PBEsol on HSE06 geometries run on polar orthorhombic hafnium dioxide (Pca21), complex of an O-site vacancy and Sc replacing Hf, charge +2, spin 1/2, on the O site with 3 Hf at a mean 2.10 Å, about C1 symmetry, nucleus: Hf with 7 O at 2.03 to 2.24 Å, 2.24 Å from the atom with the most spin (remark: the electron may be partly the host's own; the isotropic part lacks core polarization) finished: isotropic hyperfine coupling constant of ¹⁷⁷Hf = -12.4 MHz, ¹⁷⁷Hf dipolar HFC A_dip (A∥ = A_iso + 2A_dip) = -0.34 MHz
PBEsol on HSE06 geometries run on HfSiO4 (I41/amd), Al on Si's site next to Al on Si's site, charge -1, spin 1/2, about Cs symmetry, nucleus: Hf with 8 O at 2.07 to 2.32 Å, 2.19 Å from the atom with the most spin (remark: this charge is never the stable one; the isotropic part lacks core polarization) finished: isotropic hyperfine coupling constant of ¹⁷⁷Hf = -11.0 MHz, ¹⁷⁷Hf dipolar HFC A_dip (A∥ = A_iso + 2A_dip) = -0.39 MHz
DD-PBE0 on HSE06 geometries run on ordered Hf0.5Zr0.5O2 (Pc), complex of an O-site vacancy and W replacing Hf, polar orthorhombic phase, Hf and Zr in alternate (001) planes, charge +3, spin 1/2, on the O site with 2 Hf and 2 Zr at a mean 2.19 Å, about C1 symmetry, nucleus: Hf with 7 O at 1.98 to 2.83 Å, 3.96 Å from the atom with the most spin (remark: hardly checked against measurements for such a metal; the isotropic part lacks core polarization) finished: isotropic hyperfine coupling constant of ¹⁷⁷Hf = 4.75 MHz, ¹⁷⁷Hf dipolar HFC A_dip (A∥ = A_iso + 2A_dip) = 0.48 MHz
DD-PBE0 on HSE06 geometries run on cubic yttrium(III) oxide (Ia-3), complex of an O-site vacancy and Hf replacing Y, charge 0, spin 1/2, on the Y site with 6 O at a mean 2.28 Å, about C1 symmetry, nucleus: Hf with 5 O at 2.06 to 2.23 Å, part of the defect, 4.1 Å from the atom with the most spin (remark: hardly checked against measurements for such a metal; the isotropic part lacks core polarization) finished: isotropic hyperfine coupling constant of ¹⁷⁷Hf = 55.2 MHz, ¹⁷⁷Hf dipolar HFC A_dip (A∥ = A_iso + 2A_dip) = 1.94 MHz